First-principles data

Within r²SCAN, rhombohedral LiSn in R-3 is found to have a D_calc of 4.28 g/cm³, an E_compound − E_competing phases of 16 meV atom⁻¹ and an atomization energy per atom of 2.73 eV atom⁻¹.

Within r2SCAN+U, monoclinic MoO6Sr2Y in C2/m is found to have a D_calc of 5.42 g/cm³ and an E_compound − E_competing phases of 0 meV atom⁻¹.

NbB12 in Fm-3m was studied in PBE, where its D_calc equals 3.72 g/cm³, its E_compound − E_competing phases equals 130 meV atom⁻¹, its atomization energy per atom equals 6.34 eV atom⁻¹ and its total DOS at the Fermi energy equals 0.13 per eV per atom.

Within r2SCAN+D4, LiOH·3H2O in Pm is found to have a D_calc of 1.66 g/cm³.

Measurements on Fe2TiO5 (C2/c) find a density of 4.81 g/cm³ (monoclinic, V3O5 type, single crystal, directly measured density, not X-ray). Fe2TiO5 in C2/c was studied in r2SCAN+U, where its D_calc equals 4.74 g/cm³ and its E_compound − E_competing phases equals 32 meV atom⁻¹.

Within r²SCAN, tetragonal Al2BaGeSi in I4mm is found to have a D_calc of 4.13 g/cm³, an E_compound − E_competing phases of 11 meV atom⁻¹, an atomization energy per atom of 3.97 eV atom⁻¹ and a total DOS at the Fermi energy of 0.20 per eV per atom.

Within r2SCAN+rVV10, Li7N2Br in R-3m is found to have a D_calc of 2.09 g/cm³, an E_compound − E_competing phases of 5 meV atom⁻¹ and an atomization energy per atom of 2.96 eV atom⁻¹.

GdAuAl in Pnma was studied in r²SCAN, where its D_calc equals 9.97 g/cm³, its E_compound − E_competing phases equals -36 meV atom⁻¹, its atomization energy per atom equals 4.50 eV atom⁻¹ and its total DOS at the Fermi energy equals 0.48 per eV per atom.

trigonal Al4Ga2O9 in P-3c1 was studied in r²SCAN, where its D_calc equals 4.88 g/cm³, its E_compound − E_competing phases equals 14 meV atom⁻¹ and its atomization energy per atom equals 5.93 eV atom⁻¹.

Within r2SCAN+U, orthorhombic Co2As2O7 (cobalt pyroarsenate) in Amm2 is found to have a D_calc of 4.26 g/cm³.

Experimentally, F6MnPt (R-3) has a density of 5.64 g/cm³ (LiSbF6 type, powder). rhombohedral F6MnPt in R-3 was studied in PBE, where its D_calc equals 5.16 g/cm³, its E_compound − E_competing phases equals 20 meV atom⁻¹ and its atomization energy per atom equals 3.84 eV atom⁻¹.

Within PBE, Rb2KInF6 in Fm-3m is found to have a D_calc of 3.62 g/cm³, an E_compound − E_competing phases of 16 meV atom⁻¹ and an atomization energy per atom of 3.89 eV atom⁻¹.

orthorhombic Al4Ba7Ge9 in Fmm2 was studied in r²SCAN, where its D_calc equals 4.91 g/cm³, its E_compound − E_competing phases equals 2 meV atom⁻¹, its atomization energy per atom equals 3.80 eV atom⁻¹ and its total DOS at the Fermi energy equals 0.37 per eV per atom.

cubic Cl3La2P in Pn-3m was studied in r2SCAN+rVV10, where its D_calc equals 4.25 g/cm³, its E_compound − E_competing phases equals 220 meV atom⁻¹ and its atomization energy per atom equals 4.96 eV atom⁻¹.

MnAs2 in Pa-3 was studied in r²SCAN, where its D_calc equals 6.10 g/cm³, its E_compound − E_competing phases equals 46 meV atom⁻¹, its atomization energy per atom equals 3.24 eV atom⁻¹ and its total DOS at the Fermi energy equals 0.17 per eV per atom.

Within r2SCAN+rVV10, CuFeI4 in I-42m is found to have a D_calc of 5.06 g/cm³, an E_compound − E_competing phases of 24 meV atom⁻¹ and an atomization energy per atom of 2.77 eV atom⁻¹.

monoclinic B2LaN3 in Cm was studied in r²SCAN, where its D_calc equals 4.93 g/cm³ and its atomization energy per atom equals 6.60 eV atom⁻¹.

hexagonal C2TaW in P6_3/mmc was studied in r²SCAN, where its D_calc equals 14.82 g/cm³, its E_compound − E_competing phases equals 77 meV atom⁻¹, its atomization energy per atom equals 8.14 eV atom⁻¹ and its total DOS at the Fermi energy equals 0.17 per eV per atom.

trigonal CaMn2P2 in P-3m1 was studied in r²SCAN, where its D_calc equals 3.61 g/cm³, its E_compound − E_competing phases equals -143 meV atom⁻¹ and its atomization energy per atom equals 4.05 eV atom⁻¹.

cryolite-type sodium hexafluoronickelate(III) was studied in r2SCAN+U, where its D_calc equals 3.38 g/cm³ and its E_compound − E_competing phases equals -5 meV atom⁻¹.

orthorhombic O4S3Y4 in Amm2 was studied in r²SCAN, where its D_calc equals 4.61 g/cm³, its E_compound − E_competing phases equals 27 meV atom⁻¹ and its atomization energy per atom equals 6.51 eV atom⁻¹.

hexagonal Al2CeIr3 in P6/mmm was studied in PBE, where its D_calc equals 12.25 g/cm³, its E_compound − E_competing phases equals 67 meV atom⁻¹, its atomization energy per atom equals 6.35 eV atom⁻¹ and its total DOS at the Fermi energy equals 1.07 per eV per atom.

When B2O3 (amorphous) is measured, the density is 1.843 g/cm³. When B2O3 (phase not stated) is measured, the cohesive energy is 3145.7 kJ/mol (298 K, enthalpy of atomisation at 298.15 K). cubic B2O3 (boron oxide) in I2_13 was studied in PBE, where its D_calc equals 1.40 g/cm³ and its atomization energy per atom equals 6.74 eV atom⁻¹.

Within r2SCAN+rVV10, trigonal Mg4S5Zn in P3m1 is found to have a D_calc of 2.96 g/cm³, an E_compound − E_competing phases of 69 meV atom⁻¹ and an atomization energy per atom of 3.92 eV atom⁻¹.